Computed values

rev-vdW-DF2 gives SiBr₃I on the Si/Ti-terminated C54 TiSi₂(131) surface (a < b < c setting) (remark: an adsorbate has partly split; some starts fell apart, so it may be short-lived) a shortest bond from adsorbate Si to surface Ti of 2.66 Å, a shortest bond from adsorbate Br to surface Ti of 2.68 Å, a shortest bond from adsorbate I to surface Ti of 2.76 Å, a longest Br-Si bond length within the adsorbate of 2.52 Å and a Si-I bond length within the adsorbate of 3.12 Å.